Simulation summary

We ran r2SCAN on Y3Rh2In3(10-10) (P-62m, hexagonal) and found that its γ_surf is 1.16 J/m2.

We ran PBEsol on Sm3Co2Ge3(001) (Cmcm, orthorhombic) (spin polarisation off) and found that its γ_surf is 1.12 J/m2.

We ran r2SCAN on the (011) surface of Sr8Cr7WO32 (P1) (no spin) and found that its γ_surf is 0.39 J/m2.

We ran r2SCAN on Li3InNb8O22(100) (P1, triclinic) and found that its γ_surf is 0.84 J/m2.

We ran r2SCAN+rVV10 on ScAsS(101) (P4/nmm, tetragonal) and found that its γ_surf is 0.79 J/m2.

When Ga6S7(001) (P21/m, monoclinic) is calculated with r2SCAN+rVV10, the γ_surf is 0.24 J/m2.

We ran r2SCAN+rVV10 on In3GaP4(210) (P-43m, cubic) and found that its γ_surf is 1.10 J/m2.

We ran r2SCAN on RbYTe2(10-10) (P63/mmc, hexagonal) and found that its γ_surf is 0.37 J/m2.

We ran r2SCAN on Y3O4Br(010) (Cmcm, orthorhombic) and found that its γ_surf is 1.00 J/m2.

We ran r2SCAN on the (112) surface of ZrNiIr (Imma) (no spin) and found that its γ_surf is 2.24 J/m2.

When MnFe8(101) (I4/mmm, tetragonal) is calculated with r2SCAN, the γ_surf is 2.38 J/m2.

When Cd5Se4S(11-23) (R3m, rhombohedral) is calculated with r2SCAN, the γ_surf is 0.47 J/m2.